Computed values

## monoclinic Bi1 O4 Ru1 (110) (space group C2/c), O termination above Bi, from the bulk band edges
DFT (r2SCAN) results
electron affinity (EA): 5.12 eV

## monoclinic Al7 Ga1 N8 (021) (space group Cm), GaAl3N4 termination above Al4N4, from the bulk band edges
hybrid DFT (HSE06) results
electron affinity (EA): 1.39 eV

## FeSi2 (space group Cmce), (001) surface, ending in Fe over 2 Si, from the bulk band edges
DFT (r2SCAN) results
electron affinity (EA): 4.08 eV

## BaUO4 (space group Pbcm), (001) surface, ending in BaO over O, from the bulk band edges
hybrid DFT (HSE06) results
electron affinity (EA): 1.12 eV

## Y2ScN3 (space group Immm), (103) surface, ending in Y2ScN3 over Y2ScN3, from the bulk band edges
hybrid DFT (HSE06) results
electron affinity (EA): 2.70 eV

## monoclinic Bi2 O4 Sr1 (100) (space group C2/m), Bi termination above 2 O, from the bulk band edges
hybrid DFT (HSE06) results
electron affinity (EA): 1.49 eV

## chalcopyrite ZnGeAs2 (space group I-42d), (110) surface, ending in ZnGeAs2 over ZnGeAs2, from the bulk band edges
hybrid DFT (HSE06) results
electron affinity (EA): 4.18 eV
expt.: ZnGeAs2 (chalcopyrite, I-42d): electron affinity 4.2 eV

## rhombohedral LaGaO3 (11-20) (space group R-3c), 2 O termination above O, from the bulk band edges
hybrid DFT (HSE06) results
electron affinity (EA): 1.91 eV

## YP3O9 (space group P21/m), (100) surface, ending in O over 5 O, from the bulk band edges
DFT (r2SCAN) results
electron affinity (EA): 1.92 eV

## tetragonal Ba4 O15 Sn5 Sr1 (102) (space group P4/mmm), SrO termination above SnO2, from the bulk band edges
DFT (r2SCAN) results
electron affinity (EA): 3.62 eV

## alpha-AgF2 (010), F termination above Ag, from the bulk band edges
DFT (r2SCAN) results
electron affinity (EA): 7.09 eV

## orthorhombic Au1 Rb1 Se1 (010) (space group Cmcm), Se termination above Rb, from the bulk band edges
hybrid DFT (HSE06) results
electron affinity (EA): 2.14 eV

## monoclinic Ca2 La1 O6 Ru1 (10-1) (space group Pc), O termination above O, O and Ca, from the bulk band edges
hybrid DFT (HSE06) results
electron affinity (EA): 3.35 eV

## orthorhombic Ni1 O5 Ti2 (001) (space group Cmcm), O termination above TiO, from the bulk band edges
hybrid DFT (HSE06) results
electron affinity (EA): 3.57 eV

## monoclinic Ca5 Sn1 Te6 (101) (space group C2/m), Ca3SnTe4 (out of Ca5 Sn1 Te6) termination above Ca5 Sn1 Te6, from the bulk band edges
hybrid DFT (HSE06) results
electron affinity (EA): 2.67 eV

## monoclinic Ca4 O9 Ta2 (10-2) (space group P21/c), 2 O termination above O, from the bulk band edges
hybrid DFT (HSE06) results
electron affinity (EA): 1.74 eV

## NaLiCO3 (space group P1), (011) surface, ending in Na over O, from the bulk band edges
DFT (r2SCAN) results
electron affinity (EA): -0.31 eV

## Sr2Ta2O7 (space group Cmcm), (100) surface, ending in Sr2Ta2O7 over Sr2Ta2O7, from the bulk band edges
hybrid DFT (HSE06) results
electron affinity (EA): 1.72 eV

## monoclinic Cu1 F1 Na1 O4 S1 (110) (space group C2/c), O termination above Na, from the bulk band edges
hybrid DFT (HSE06) results
electron affinity (EA): 4.24 eV

## CsOH·3H2O (space group P21/c), (10-1) surface, ending in H over CsH, from the bulk band edges
hybrid DFT (HSE06) results
electron affinity (EA): 0.28 eV

## triclinic Cu1 Dy2 O14 S2 Te2 (010) (space group P-1), O termination above O and Te, from the bulk band edges
DFT (r2SCAN) results
remark: 4f levels left out
electron affinity (EA): 5.17 eV

## AgPb4O4Cl (space group P4/n), (101) surface, ending in Pb over OCl and AgPb, from the bulk band edges
r2SCAN+rVV10 results
electron affinity (EA): 3.19 eV

## tetragonal As4 Be1 Cd1 Sn2 (001) (space group I-4), a half-occupied layer of CdSn termination above 2 As, from the bulk band edges
hybrid DFT (HSE06) results
electron affinity (EA): 3.57 eV

## tetragonal Ca1 Mn1 Si1 (001) (space group P4/nmm), Ca termination above Si, from the bulk band edges
hybrid DFT (HSE06) results
electron affinity (EA): 1.88 eV